Computed values

[r2SCAN+D3(BJ)] YRh2Sn (10-10) [P63/mmc], d_slab = 3.8 Å: surface energy = 1.98 J/m2
[optB88-vdW] Mg2Au3Bi (101) [P4/mmm], d_slab = 12.7 Å (remark: doubtful: it includes the strain energy of another functional's geometry): surface energy = 1.03 J/m2